First-principles data

| Formula | Case | Theory | Remark | Quadrupole coupling C_Q of ⁷¹Ga [MHz] |
|---|---|---|---|---|
| a-InGaZnO4 | Ga atom (bonded to 4 O; 3.40 Å from the defect) at interstitial H (charge -1; as H on metal; nearest metals In at 1.9 Å, In at 2.2 Å, Ga at 2.6 Å, Ga at 2.6 Å and Zn at 2.8 Å) | LAK on r2SCAN geometries | such values missed their lab check; a learned potential made the glass; usually not the lowest form at this charge; the sign means little, as η is near 1 | -20.4 |